Calculated properties

DD-PBE0 on HSE06 geometries run on β-N4Si3, substitutional Mg impurity at the Si site, charge -1, spin 1/2, about Cs symmetry, nucleus: Si with 4 N at 1.73 Å, 4.17 Å from the atom with the most spin, mean of 2 alike (remark: the isotropic part lacks core polarization) finished: isotropic ²⁹Si hyperfine coupling a = 0.91 MHz, axial ²⁹Si hyperfine coupling b (A∥ = a + 2b) = -0.23 MHz
r²SCAN on r²SCAN+rVV10 geometries run on amorphous HfO2 bearing 6.7 OH groups per square nanometer, C atom (bonded to 3 H and C) of intact adsorbed BuOH, coverage 0.84 per nm² (remark: one small patch, and a learned potential made the glass) finished: Bader charge of C (ground state) = -0.01 e, Bader charge of C (with the core hole, counting its charge) = -1.09 e, adsorbate's gain of Bader electrons with the core hole (which overstates the charge transfer) = 0.09
ωB97X-D3(BJ) run on gaseous SiF3O, name: trifluorosiloxy radical finished: Hirshfeld charge on the Si atom = 0.67 e, Hirshfeld charge on the O atom = -0.15 e, Hirshfeld charge on each F atom = -0.17 e, Hirshfeld spin population on the Si atom = 0.07, Hirshfeld spin population on the O atom = 0.90, Hirshfeld spin population on each F atom = 0.00
r²SCAN+rVV10//rev-vdW-DF2 run on adsorbed layer of O atoms on Si-terminated C54-TiSi2(111), 1.36 nm² cell (remark: not checked against measurements; the surface itself rearranges; lies above a mixture of thinner and denser layers in rev-vdW-DF2) finished: mean formation energy per adsorbate (2.2 per nm², against O2(g)) = -3.66 eV, mean formation energy per adsorbate (4.4 per nm², against O2(g)) = -3.74 eV, mean formation energy per adsorbate (6.6 per nm², against O2(g)) = -3.87 eV, mean formation energy per adsorbate (8.8 per nm², against O2(g)) = -3.81 eV, mean formation energy per adsorbate (11.0 per nm², against O2(g)) = -3.79 eV, mean formation energy per adsorbate (13.2 per nm², against O2(g)) = -3.92 eV
HSE06 on r²SCAN geometries run on a-GaZnO (Ga:Zn = 1:2), O atom (bonded to 3 Zn; to 4 Zn without the defect; 3.41 Å from the defect) at an O vacancy holding one H (charge +1; as H on metal; the missing O was bonded to 1 Ga and 3 Zn; nearest metals Ga at 1.8 Å, Zn at 1.9 Å, Zn at 2.4 Å, Zn at 3.0 Å and Zn at 3.2 Å) (remark: such values missed their lab check; a learned potential made the glass; the sign means little, as η is near 1) finished: quadrupole coupling C_Q of ¹⁷O = 3.45 MHz
r²SCAN+rVV10 run on Si(OEt)4 adsorbed on bare Ir(111), coverage 0.98 per nm², intact finished: shortest bond from adsorbate O to surface Ir = 2.40 Å, largest change in C-O bond length on adsorption = 0.035 Å, largest change in Si-O bond length on adsorption = 0.029 Å, largest change in C-H bond length on adsorption = 0.015 Å
HSE06-D3(BJ)//r²SCAN+rVV10 run on amorphous SiO2 with 4.1 OH per nm², reaction [C2H3O2]* + MoO2Br2 → Br* + [C2H3O2]MoO2Br at a full inhibitor layer of acetic acid (bound by AcOH + OH* → C2H3O2* + H2O; 3.4 per nm²), 1.45 nm² cell (remark: not checked against measurements; one patch of a glass that a learned potential made; the by-product is still bonded; the slab has a lower form) finished: reaction energy (from the separated reactants to an intermediate that still holds the by-product) = 0.48 eV
HSE06 run on Te on S's site in free-standing monolayer 1T-SnS2 (remark: one charge is never the lowest in HSE06 (negative U); such values missed their lab check) finished: transition level above valence band (+2/+1) = 0.49 eV, transition level below conduction band (+2/+1) = 2.03 eV, transition level relative to the vacuum level (+2/+1) = -6.95 eV
r²SCAN-D4//PBE0-D3(BJ) run on gas-phase reaction HfCp2Me2 + HF → HfCp2MeF + CH4 finished: reaction enthalpy at 298 K = -222.8 kJ/mol
ωB97M-V//ωB97X-D3(BJ) run on gaseous ReO2H, name: hydridodioxorhenium (remark: not checked against measurements) finished: anion vertical detachment energy = 2.68 eV
r²SCAN+rVV10 run on antipolar orthorhombic HfO2 (Pbca) with 12.5 cat.% Gd, 6.25 cat.% Ti and charge-compensating oxygen vacancies (3.12% of O sites), stress-free, one quasi-random Hf26Gd4Ti2O62 cell finished: effective coordination number of Gd = 7.0, mean bond length of Gd = 2.341 Å, effective coordination number of Hf = 6.6, mean bond length of Hf = 2.123 Å, effective coordination number of Ti = 5.0, mean bond length of Ti = 1.947 Å
ωB97M-V/SMD//B3LYP-D4 run on OH⁻-induced rupture of the Si–C bond of Si(OH)3-CH2Si(OH)3 (a molecular model of SiC or SiCO) in aqueous media, 3 further explicit waters, etchant at 1 mol/L, associative path (remark: this method missed its lab check; the change with temperature is unreliable) finished: Gibbs energy barrier at 80 °C (largest rise from the reactants or any minimum reached first) = 100.3 kJ/mol, log10 of the Eyring rate per bond in s⁻¹ (80 °C, 1 mol/L of etchant) = -2.0